Simulation summary

Al3Cu(10-10) (P-3m1), 4.8 Å film by DFT (PBEsol) → workfunction 4.3 eV
rutile TiO2 (P42/mnm), neutral Li interstitial, 24-atom cell, Ti-rich by DFT (PBE) (remark: doubtful: it includes the strain energy of another functional's geometry) → formation energy -1.0 eV
molybdenum mononitride (MoN) (P6_3/mmc), neutral interstitial C (C_i), 32-atom cell, Mo-rich by vdW-DF (remark: doubtful: it includes the strain energy of another functional's geometry) → formation energy 4.8 eV
Sc3Ga2N5 (C2/m), (100) surface, 13.5 Å film by DFT (r2SCAN) → theoretical band gap E_g 1.1 eV